Calculated properties

We ran LDA on Rh3Cd2In (P4/mmm) and found that its electronic DOS in a window of about ±0.2 eV centered on the Fermi energy is 0.466 states/eV per atom.

We ran rev-vdW-DF2 on YFeI (P3̄m1) and found that its electronic DOS in a window of about ±0.2 eV centered on the Fermi energy is 0.546 states/eV per atom, its spin polarization ratio near the Fermi energy is 20.55 % and its highest spin magnetic moment among all atomic sites is 1.245 μ_B.

When Mn₂PtIn (F4̄3m) (with the lattice vectors of Mn₂CoIn) is calculated with SOGGA, the electronic DOS in a window of about ±0.2 eV centered on the Fermi energy is 0.643 states/eV per atom, the average vF is 2.782 10⁵ m/s, the spin polarization ratio near the Fermi energy is -22.83 % and the highest spin magnetic moment among all atomic sites is 3.194 μ_B.

When Ag₈Li (P3̄m1) is calculated with r2SCAN, the electronic DOS in a window of about ±0.2 eV centered on the Fermi energy is 0.266 states/eV per atom.

We ran r2SCAN on NiAu₄Cu₃ (Pmmm) and found that its electronic DOS in a window of about ±0.2 eV centered on the Fermi energy is 0.421 states/eV per atom, its isotropic shear modulus μ (Hill approximation) is 29.31 GPa, its VRH Young's modulus is 82.98 GPa, its VRH Poisson's ratio is 0.415, its longitudinal wave velocity of the polycrystalline aggregate is 3.674 km/s and its polycrystalline shear wave velocity is 1.398 km/s.

We ran r2SCAN on RhPt₃ (Pm3̄m) and found that its electronic DOS in a window of about ±0.2 eV centered on the Fermi energy is 1.706 states/eV per atom and its average vF is 3.584 10⁵ m/s.

When β1-Cu3Al (Fm-3m) (+1.5% biaxial strain in the (110) plane, other dimensions held) is calculated with SCAN+rVV10, the electronic DOS in a window of about ±0.2 eV centered on the Fermi energy is 0.256 states/eV per atom, the average vF is 12.19 10⁵ m/s, the ΔE vs. the undeformed cell is 2.947 meV per atom and the avg. in-plane stress (+ = tension) is 4.704 GPa.

We ran r2SCAN on BaCuZn₂ (Cmcm) and found that its electronic DOS in a window of about ±0.2 eV centered on the Fermi energy is 0.459 states/eV per atom.